We ran RPBE//r2SCAN+rVV10 on the reaction Cu* + PEt3(g) → Cu(PEt3)* at a top Cu atom (originally bonded to 4 Cl) on CuCl2(001) (surface unit cell of 1.67 nm²) (remark: not checked against measurements; a lower magnetic state may exist; a state may be metastable; its electronic state is in doubt) and found that its ΔE of ligand uptake is -0.06 eV.